Computed values

[HSE06-D3(BJ)//r²SCAN+rVV10] fluorinated m-ZrO2(-111), F areal density 18.0 × 10¹⁴ cm⁻², reaction Zr* + 4 F* + 4 SiBr4(g) → Zr vacancy + ZrBr4(g) + 4 SiFBr3(g) at a top Zr atom (originally bonded to 6 F; already out on the surface, 6.4 Å from its lattice site), rebuilt surface geometry, in-plane cell area 1.33 nm² (remark: r2SCAN+rVV10 missed its lab check on which materials etch; the surface has many rebuilt forms, and lower ones may exist; the surface is metastable, as it has a lower form): net reaction energy per atom removed = 1.25 eV
[rev-vdW-DF2//r²SCAN+rVV10] (10-14) MnCl2 surface, reaction Mn* + 2 Cl* + CNCH3(g) → Mn vacancy + MnCl2(CNCH3)(g) at a top Mn atom (originally bonded to 5 Cl), cell area 1.58 nm² (remark: not checked against measurements): net reaction energy per atom removed = 1.36 eV
[RPBE//r²SCAN+rVV10] bulk CdF2 in Fm-3m, etch reaction CdF2(s) + HBr(g) → CdFBr(g) + HF(g) (remark: only r2SCAN+rVV10 has a lab check's verdict): net reaction energy per atom removed = 0.49 eV
[rev-vdW-DF2//r²SCAN+rVV10] bare CuO(111) surface, reaction Cu* + 2 HCl(g) + PMe3(g) → Cu vacancy holding 2 H + CuCl2(PMe3)(g) at a top Cu atom (originally bonded to 3 O), cell area 1.39 nm² (remark: not checked against measurements; another spin state is close in energy; its electronic state is in doubt; r2SCAN+rVV10 distorts this crystal's cell): net reaction energy per atom removed = -1.94 eV
[RPBE//r²SCAN+rVV10] α-AlF3(01-12), six-coordinated site, reaction Al* + 3 F* + 2 HCOOH(g) → Al vacancy + AlF(HCOO)2(g) + 2 HF(g) at a top Al atom (originally bonded to 6 F), cell area 1.92 nm² (remark: r2SCAN+rVV10 missed its lab check on which materials etch): net reaction energy per atom removed = 3.43 eV
[r²SCAN+rVV10] ZrF4 (β polymorph), (-111) surface, reaction Zr* + 4 F* + 4 CH3OH(g) → Zr vacancy + Zr(OCH3)4(g) + 4 HF(g) at a top Zr atom (originally bonded to 6 F), cell area 1.80 nm² (remark: this method missed its lab check on which materials etch): net reaction energy per atom removed = 4.68 eV
[r²SCAN+rVV10] (110) MgF2 surface, reaction Mg* + 2 F* + Hdmae(g) → Mg vacancy + MgF(dmae)(g) + HF(g) (dmae = 2-dimethylaminoethoxide) at a top Mg atom (originally bonded to 5 F), cell area 1.58 nm² (remark: this method missed its lab check on which materials etch): net reaction energy per atom removed = 6.02 eV
[rev-vdW-DF2//r²SCAN+rVV10] (110) CuCl surface, reaction Cu* + Cl* + en(g) → Cu vacancy + CuCl(en)(g) (en = ethylenediamine) at a top Cu atom (originally bonded to 3 Cl), cell area 1.60 nm² (remark: not checked against measurements; the whole slab distorted, so it may not be the real surface): net reaction energy per atom removed = 0.59 eV
[rev-vdW-DF2//r²SCAN+rVV10] fluorinated α-Al2O3(0001), θ(F) = 15.3 nm⁻², reaction Al* + 3 F* + 3 CH3SH(g) → Al vacancy + Al(SCH3)3(g) + 3 HF(g) at a top Al atom (originally bonded to 3 O and 3 F), cell area 1.37 nm² (remark: r2SCAN+rVV10 missed its lab check on which materials etch): net reaction energy per atom removed = 6.21 eV
[RPBE//r²SCAN+rVV10] bulk SnF4 in I4/mmm, etch reaction SnF4(s) + 3 H(Me2amd)(g) → SnF(Me2amd)3(g) + 3 HF(g) (Me2amd = N,N'-dimethylacetamidinate) (remark: only r2SCAN+rVV10 has a lab check's verdict): net reaction energy per atom removed = 1.19 eV
[RPBE//r²SCAN+rVV10] bulk CaO crystal in Fm-3m, etch reaction CaO(s) + 2 HCl(g) + 2 pyridine(g) → CaCl2(py)2(g) + H2O(g) (py = pyridine) (remark: only r2SCAN+rVV10 has a lab check's verdict): net reaction energy per atom removed = -1.70 eV
[HSE06-D3(BJ)//r²SCAN+rVV10] bare β-Ga2O3(010), reaction Ga* + 3 HCl(g) + CH3CN(g) → Ga vacancy holding 3 H + GaCl3(CH3CN)(g) at a top Ga atom (originally bonded to 3 O), 1.37 nm² cell (remark: not checked against measurements; the surface is metastable, as it has a lower form): net reaction energy per atom removed = -4.92 eV
[r²SCAN+rVV10] α-PdCl2 (110), reaction Pd* + 2 Cl* + 2 HBr(g) → Pd vacancy + PdBr2(g) + 2 HCl(g) at a top Pd atom (originally bonded to 4 Cl), cell area 1.55 nm² (remark: this method missed its lab check on which materials etch; another spin state is close in energy): net reaction energy per atom removed = 4.67 eV
[rev-vdW-DF2//r²SCAN+rVV10] amorphous-state GaF3, reaction Ga* + 3 F* + 2 Zn(C2H5)2(g) → Ga vacancy + GaF(C2H5)2(g) + 2 ZnF(C2H5)(g) at a top Ga atom (originally bonded to 5 F), cell area 1.39 nm² (remark: r2SCAN+rVV10 missed its lab check on which materials etch; one site of one small amorphous model): net reaction energy per atom removed = 1.50 eV
[ωB97M-V//r²SCAN+rVV10] fluorinated rutile SnO2(110) (9.3 F/nm²), reaction Sn* + 4 F* + CH3SH(g) → Sn vacancy + SnF3(SCH3)(g) + HF(g) at a top Sn atom (originally bonded to 5 O and 1 F), cell area 1.29 nm² (remark: r2SCAN+rVV10 missed its lab check on which materials etch; sensitive to the slab's thickness): net reaction energy per atom removed = 5.62 eV
[rev-vdW-DF2//r²SCAN+rVV10] bulk NiF2 crystal in P42/mnm, etch reaction NiF2(s) + HBr(g) → NiFBr(g) + HF(g) (remark: only r2SCAN+rVV10 has a lab check's verdict): net reaction energy per atom removed = 1.75 eV